zinc-blende SiGe, fluorine interstitial complexed with a tin dopant on a germanium site, chemically ordered alloy, defect charge -1, point group C_3v / r2SCAN (remark: may depend on the cell's size and k-points) / F-Si bond distance at the defect site 1.805 Å / total spin magnetic moment 0 μB
silicon (100) surface in the 2×1 reconstruction with one fluorine atom bonded to each dimer atom, surface F atom (bonded to Si, and to Al of the adsorbate; level with the adsorbate-free surface's top heavy atom) beside intact adsorbed AlMe2(OiPr), adsorbate coverage of 0.85 per nm² / r2SCAN+rVV10 (remark: at best metastable, as a reacted form is lower) / bonded F–Si distance 1.75 Å / bond length between surface F and adsorbate Al 1.86 Å